Q: What does DFT (r2SCAN) give for Fe4B3 in C2/c, No. 15?
A: The elastic stiffness C46 is 13.4 GPa.

Task: estimate the DFT (r2SCAN) result for Y4Pt2O in P2_1/m, No. 11.
Answer: interband contribution to ε2 at 3 eV 6.4 and interband contribution to ε2 at 5 eV 6.7

Q: What does DFT (r2SCAN) give for RaSiO2(OH)2 in P2_1/c, No. 14?
A: The V/N is 13.0 Å³/atom.

Q: What does DFT (r2SCAN) give for TaMnFeIr in F-43m, No. 216?
A: The interband contribution to ε2 at 0.5 eV is 57, the interband contribution to ε2 at 0.75 eV is 50, the interband contribution to ε2 at 1 eV is 26, the interband contribution to ε2 at 1.25 eV is 29, the interband contribution to ε2 at 1.5 eV is 29 and the interband contribution to ε2 at 2 eV is 28.